Computed values

Experimentally, NaHS (R-3m) has a formation enthalpy of -236.4 kJ/mol (298 K). When NaHS (P21/m) is calculated with rev-vdW-DF2, the energy of formation is -0.7 eV per atom.